First-principles data

- antipolar o-Hf₀.₅Zr₀.₅O₂ (010) film (Pbca, freestanding, 6 cation layers thick), indices for lattice parameters 10.0, 5.2 and 5.1 Å, cation planes alternately Hf and Zr, ε_biaxial = +3%, pristine surfaces: r2SCAN+rVV10 (remark: not checked against measurements; it may have no barrier to the lower form; only metastable) ECN of cation layer 1 from the higher-vacuum-level face 4.9, ECN of cation layer 2 from the higher-vacuum-level face 6.8, ECN of cation layer 3 from the higher-vacuum-level face 6.9, ECN of cation layer 4 from the higher-vacuum-level face 6.7, ECN of cation layer 5 from the higher-vacuum-level face 6.5, ECN of cation layer 6 from the higher-vacuum-level face 5.0
- removal of one chlorine atom from an isolated BaCl₂ molecule to leave BaCl: ωB97M-V//ωB97X-D3(BJ) (remark: not checked against measurements) bond dissociation energy D_0 5.09 eV
- Al(CH₃CH(CH₂)CH₃)Cl₂ adsorbed on Al/Rh-terminated RhAl(110): optB88-vdW//rev-vdW-DF2 (remark: the same calculation in rev-vdW-DF2 missed its lab check on binding energies) Gibbs free energy change on adsorption (harmonic) at 200 °C and 10 Pa -0.70 eV, Gibbs free energy change on adsorption (harmonic) at 300 °C and 10 Pa -0.42 eV, Gibbs free energy change on adsorption (harmonic) at 400 °C and 10 Pa -0.14 eV
- hydroxylated rutile SnO2(110), with 4.7 terminal OH and 4.7 bridging OH per nm², inhibitor layer of butanethiol (bound by BuSH + OH* → C4H9S* + H2O), 1.29 nm² supercell: rev-vdW-DF2//r2SCAN+rVV10 (remark: r2SCAN+rVV10 missed its lab check on layers' densities and losses; this layer may not form) reaction energy per newly adsorbed molecule as the surface density rises from 0 to 0.8 molecules/nm² -0.27 eV, reaction energy per newly adsorbed molecule as the surface density rises from 0.8 to 1.6 molecules/nm² -0.34 eV, reaction energy per newly adsorbed molecule as the surface density rises from 1.6 to 2.3 molecules/nm² -0.15 eV, reaction energy per newly adsorbed molecule as the surface density rises from 2.3 to 3.1 molecules/nm² -0.11 eV, reaction energy per newly adsorbed molecule as the surface density rises from 3.1 to 3.9 molecules/nm² 0.48 eV
- antipolar orthorhombic (Pbca) ZrO₂ doped with 3.12 cat.% Co, charge-compensated by oxygen vacancies on 1.56% of the O sites, fully relaxed, single Zr₃₁CoO₆₃ SQS: DFT (LDA) (remark: not checked against measurements) shortest cell edge in the pseudocubic setting 4.982 Å, intermediate pseudocubic lattice parameter 5.037 Å, largest pseudocubic lattice parameter 5.202 Å
- amorphous InGaZnO₄ with a low mass density of 5.24 g cm⁻³, Ga atom (neighbours O at 1.84, 1.85, 1.86 and 1.86 Å; nearest metal In at 3.04 Å; 1.95 Å from the defect) at an O vacancy (charge +2; the missing O was bonded to 2 In, 1 Ga and 1 Zn; nearest metals Zn at 1.9 Å, Ga at 2.0 Å, In at 2.3 Å, In at 3.1 Å and In at 3.6 Å): r2SCAN ΔSCF (remark: not checked against measurements; a learned potential made the glass; includes a lasting rearrangement of the glass; without the cell's charged background, about 0.2 eV higher per unit of positive charge) Ga 2p core-level binding energy shift relative to the Ga average in the defect-free film -0.56 eV
- gas-phase dissociative electron attachment e⁻ + SnCl3(acac) → SnCl3 + acac⁻, acac: acetylacetonato: PBE0-D3(BJ)//ωB97X-D3(BJ) (remark: not checked against measurements) thermochemical threshold at 0 K 0.27 eV
- polar tetragonal (P4mm) BaTiO₃(001) slab between the (001) faces of two short-circuited vanadium electrodes, 16 cation planes thick, ending in TiO2 below and BaO above, bcc V strained to fit the film, abrupt single-domain model, polarized away from the top interface, planes counted from the interface that the polarization points away from: r2SCAN+rVV10 (remark: not checked against measurements; the electrode is strained by up to 5.9%) PDOS of cation plane 1 at the Fermi level 0.031 per eV per cation, PDOS of cation plane 2 at the Fermi level 0.57 per eV per cation, PDOS of cation plane 3 at the Fermi level 0.0063 per eV per cation, PDOS of cation plane 4 at the Fermi level 0.47 per eV per cation, PDOS of cation plane 5 at the Fermi level 0.0047 per eV per cation, PDOS of cation plane 6 at the Fermi level 0.28 per eV per cation